Crystal & Space group & Functional & Remark & Mixing energy relative to Cu2InGaO4 and Cu2InScO4 in the P-3m1 structure [meV per atom] \\
\hline
Cu6In3Sc2GaO12 & P-31m & PBE & doubtful: it includes the strain energy of another functional's geometry & 7.682 \\